Computed values

rev-vdW-DF2//r2SCAN+rVV10 run on α-cristobalite SiO2(101) at a single-silanol coverage of 4.9 groups/nm², etch step (*O)2SiCl2 + HCl(g) + H2O(g) → (*O)SiCl3 + *OH + H2O(g) (HCl breaking the Si-O back bond, with H2O as the proton's relay; once the site has reacted with 1 HCl), simulation box with 1.63 nm² in-plane area (remark: not checked against measurements; a better way to the gas may need less) finished: E_des of the gaseous product = 0.57 eV